First-principles data

| Compound | Case | Method | Remark | Result |
|---|---|---|---|---|
| a free-standing (111) film of 6 cation layers cut from polar orthorhombic (Pca21) HfO2 | polar axis c, with 1 × (OH⁻ added on the positive face and H⁺ added on the negative face) per 45 Å² cell | r²SCAN+rVV10 | not checked against measurements | mean M–(μ_2-O) bond distance on the face with negative bound charge 2.00 Å; mean net atomic charge from Bader analysis for oxygen bonded to 2 cations on the face at the negative end of the polarisation -1.28 e; mean M–(μ_3-O) bond distance on the face with negative bound charge 2.14 Å; mean net atomic charge from Bader analysis for oxygen bonded to 3 cations on the face at the negative end of the polarisation -1.33 e; mean M–(μ_4-O) bond distance on the face with negative bound charge 2.17 Å; mean net atomic charge from Bader analysis for oxygen bonded to 4 cations on the face at the negative end of the polarisation -1.33 e |
| substrate-free alpha-Ga2O3 film (R-3c corundum) with (11-20) orientation and 4 layers of cations | indices in the a, b, c = 5.0, 5.0, 13.4 Å setting, adsorbate-free | r²SCAN+rVV10 | not checked against measurements | mean bond distance from surface O to its 2 nearest-neighbor cations 1.81 Å; avg. Bader charge of surface O (CN = 2) -1.23 e; mean bond distance from surface O to its 3 nearest-neighbor cations 1.96 Å; avg. Bader charge of surface O (CN = 3) -1.26 e; mean bond distance from surface O to its 4 nearest-neighbor cations 2.05 Å; avg. Bader charge of surface O (CN = 4) -1.30 e |
| freestanding (100)-oriented antipolar Pbca Hf0.5Zr0.5O2 thin film with a thickness of 6 cation layers | indexed with a = 10.0 Å, b = 5.2 Å, c = 5.1 Å, Hf and Zr on alternating planes, each surface with 1 added O in peroxide form per 27 Å² | r²SCAN+rVV10 | not checked against measurements | mean bond distance from surface O to its 2 nearest-neighbor cations 2.03 Å; avg. Bader charge of surface O (CN = 2) -1.25 e; mean bond distance from surface O to its 3 nearest-neighbor cations 2.11 Å; avg. Bader charge of surface O (CN = 3) -1.32 e; mean bond distance from surface O to its 4 nearest-neighbor cations 2.20 Å; avg. Bader charge of surface O (CN = 4) -1.34 e |